Experimentally, MnPtSn (F-43m) has a saturation moment per atom of 1.17 μB (ground state). We ran r2SCAN meta-GGA on half-Heusler MnPtSn in F-43m, #216 and found that its magnetization is 0.77 T, its magnitude of the spin polarization at the Fermi level is 26 % and its lowest energy among non-FM spin configurations, referenced to FM is 8 meV per magnetic atom.